surface reaction CH₂CH(ads) + O(ads) → CH₂C(ads) + OH(ads) on Rh(211) | RPBE//rev-vdW-DF2 (remark: not checked against measurements) | reaction energy with each species adsorbed separately: -0.23 eV
Ni_Rh defect 4.3 Å beneath the Al/Rh-terminated (110) surface of RhAl | r2SCAN+rVV10 on rescaled rev-vdW-DF2 geometries (remark: the same calculation in rev-vdW-DF2 missed its lab check on pure metals) | E_f(Ni_Rh) referenced to solid Rh and FM bulk Ni: 1.24 eV
amorphous Al2O3 with 7.2 OH per nm², reaction O-H* + Ru(EtCp)2 → O-Ru(EtCp)* + EtCpH (Ru(EtCp)2 = bis(ethylcyclopentadienyl)ruthenium) at a full inhibitor layer of acetic acid (bound by AcOH + OH* → C2H3O2* + H2O; 5.4 per nm²), less one molecule per cell,, 1.11 nm² cell | optB88-vdW//r2SCAN+rVV10 (remark: not checked against measurements; one patch of a glass that a learned potential made; the reference layer relaxed to a lower form; the slab has a lower form) | ΔEr for forming the adsorbed products from the non-interacting reactants: 0.65 eV | reaction energy including product desorption, relative to the separated reactants: 1.61 eV
reduced-density amorphous InGaZnO₄ (ρ = 5.53 g cm⁻³), O atom (bonded to 1 In and 2 Ga at 1.80 to 2.17 Å), defect-free, quenched sample 3 | DFT (r2SCAN) (remark: such values missed their lab check; a learned potential made the glass) | ¹⁷O quadrupole coupling constant (C_Q): 4.36 MHz | EFG tensor asymmetry: 0.37
zinc-blende GaAs (space group F-43m), O on As's site, charge +1, no free-carrier scattering | HSE06 (partly with r2SCAN force constants) + T-matrix and Boltzmann transport (remark: the same calculation in r2SCAN missed its lab check on dopants that give free carriers; the defect's scattering is probably a little low) | concentration of defects at which the phonon thermal conductivity at room temperature falls by 10%: 6.8e+18 cm^-3 | concentration of defects at which the phonon thermal conductivity at room temperature falls by 50%: 1e+20 cm^-3
polar Pca2₁ ZrO₂ with cation-site fractions of 6.25% Y and 6.25% Ta, (001) film at 0% biaxial strain, one quasi-random Zr28Y2Ta2O64 cell, uniform polarization reversal through the tetragonal structure | r2SCAN+rVV10 (remark: not checked against measurements) | end-point energy difference of the switching path (final minus initial) at fixed dopant arrangement: -3.7 meV per formula unit | spontaneous polarization Ps (half the switched charge along c): 52.8 μC/cm²
reaction [AuCl₂(H₂O)₂]⁺ + Cl⁻ ⇌ [AuCl₃(H₂O)] + H₂O in aqueous solution | ωB97M-V/C-PCM//B3LYP-D4 with no outer waters (remark: the same calculation in ωB97M-V/SMD missed its lab check) | log₁₀ K_bind (25 °C): 19.2
gaseous AlCl(NEtMe), name: chloro(ethylmethylamido)aluminium | ωB97X-D3(BJ) | ZPE: 3.074 eV
bare (010)-oriented β-Ga₂O₃ surface, surface Ga atom (bonded to 3 O, and to Cl of the adsorbate; 0.1 Å below the adsorbate-free surface's top heavy atom; one of 2 alike) beside the adsorbed product of the step HfCl4 → HfCl3* + Cl*, coverage 0.73 per nm² | PBEsol ΔSCF on r2SCAN+rVV10 geometries (remark: its lab check passed, but had no case like this; the surface is metastable, as it has a lower form; its calibration, in a metal, may not carry over; the product may have lower forms) | Ga 2p3/2 XPS binding energy referred to the vacuum level of the surface before adsorption and calibrated to a single measured peak: 1123.54 eV
reaction 1/2 [NiCl2]2(g) + 3 SiH3CH3(g) → NiSi2(s) + SiCl2(g) + 3 H2(g) + 3 CH4(g) | ωB97M-V with measured sublimation enthalpies and rev-vdW-DF2's formation energy of the solid (remark: this method missed its lab check) | change in enthalpy on reaction, ΔH, at 298 K: -2.60 eV
hcp Ru (space group P63/mmc), Zr on Ru's site | DFT (PBEsol) (remark: this method missed its lab check) | V_rel: 6.4 Å³ | strain derivative of the formation energy under tensile biaxial strain in the (001) plane: -163 meV/% | strain coefficient of the formation energy for uniaxial stress along [100], tension positive: -60 meV/%
amorphous oxide with a metal composition of In:Ga:Zn = 1:3:2, O atom (bonded to 2 Ga and 1 Zn; 3.12 Å from the defect) at an O vacancy (charge 0; the missing O was bonded to 1 In, 1 Ga and 1 Zn; nearest metals Zn at 1.5 Å, Ga at 1.6 Å, In at 2.5 Å, Ga at 3.1 Å and Ga at 3.1 Å) | DFT (r2SCAN) (remark: such values missed their lab check; a learned potential made the glass) | ¹⁷O quadrupole coupling constant (C_Q): 4.75 MHz | EFG tensor asymmetry: 0.65
cubic diindium trioxide, Oᵢ-Oᵢ pair, charge +1, spin 1/2, about C1 symmetry, nucleus: In with 6 O at 2.08 to 2.23 Å, 3.13 Å from the atom with the most spin | hybrid DFT (HSE06) | e²Qq/h of ¹¹⁵In: 154 MHz | asymmetry parameter of the electric-field-gradient (EFG) tensor: 0.07 | spin-up minus spin-down electron count in the atom's Voronoi cell: 0.001 electrons | integrated s spin density inside the atomic PAW sphere: -0.001 electrons | atomic p spin population ρp (PAW sphere): -0.001 electrons | integrated d spin density inside the atomic PAW sphere: 0.001 electrons
Cu self-diffusion along the coherent interface of Cu(111) with two sheets of h-BN, matched at 1:1 surface cells, rotated by 0°, BN strained by 0.7% and 0.7% | RPBE+D4 (remark: the same calculation in r2SCAN missed its lab check; an idealized interface) | total activation energy for diffusion along [1̄01]: 1.65 eV | total activation energy for diffusion along [12̄1]: 1.65 eV | minimum activation energy over directions, referenced to bulk diffusion: -0.87 eV
isolated Kr⁰–La⁰ atom pair, lowest electronic state found, relative to the separate atoms | scalar-relativistic r2SCAN (remark: not checked against measurements; r2SCAN's free La atom has a configuration that isn't the lowest in CCSD(T)) | interaction energy at a separation of 1.8 Å: 15.76 eV | interaction energy at a separation of 2 Å: 8.077 eV | interaction energy at a separation of 2.2 Å: 4.153 eV | interaction energy at a separation of 2.4 Å: 2.020 eV | interaction energy at a separation of 2.6 Å: 0.941 eV | interaction energy at a separation of 2.8 Å: 0.425 eV
Mo (110), bare, MoCl5 adsorbed on a full inhibitor layer of methanesulfonic acid (bound by MeSO3H → CH3SO3* + ½ H2; 5.9 per nm²), less one molecule per cell,, 1.54 nm² cell, gas at 10 Pa | transition-state theory on rev-vdW-DF2//r2SCAN+rVV10 (remark: not checked against measurements; each molecule is taken to wait as the bound ion; the adsorbed precursor is ionized, so this holds only at about one per cell; the reference layer relaxed to a lower form; with estimated vibrations) | log10 θ_mol,eq (fractional, non-reactive) at 400 °C: 0.0